Calculated properties

At the PET-OMat-S (machine-learned potential) level, CoMg4Zn4 in P-6 (remark: doubtful: the cell and its end members may not have kept one structure) shows an energy of mixing from CoZn8 and CoMg8 in the P-62m structure of -23.11 meV/atom.